Simulation summary

Sr2CPNIBr [Pm] was studied in r2SCAN meta-GGA, where its E_f equals -1.36 eV/atom.